With GGA-PBEsol, we obtain for Cd7SSe3Te3 (space group Cm, No. 8) a cell volume per atom of 24 Å³/atom.
With r²SCAN, we obtain for YHf2Zr (space group Pmm2, No. 25) (+1.2% uniaxial strain along [001]) a cell volume per atom of 25 Å³/atom.